Computed values

a free-standing La$_{2}$O$_{3}$ (0001) thin film of 6 cation layers (hexagonal, P-3m1) (p(2×2), bare surfaces, 1 Lu_La per 53 Å² cell in the first subsurface cation layer, hkl on a = 3.9, b = 3.9, c = 6.1 Å) was studied in one-shot HSE06 on r²SCAN+rVV10 orbitals and geometries (remark: the same calculation in r2SCAN+rVV10 missed its lab check), where its E(Lu at site) − E(Lu at mid-film), negative if favorable equals -0.199 eV per Lu.
Within one-shot HSE06 on r²SCAN+rVV10 orbitals and geometries, a free-standing (-111) film of 6 cation layers cut from monoclinic (P21/c) ZrO2 (bare, doped with 2 Lu for Zr and 1 O vacancy per 44 Å² cell, dopants in the second cation layer) (remark: the same calculation in r2SCAN+rVV10 missed its lab check; includes a move of the O vacancy to the surface) is found to have an E(Lu at site) − E(Lu at mid-film), negative if favorable of -0.490 eV per Lu.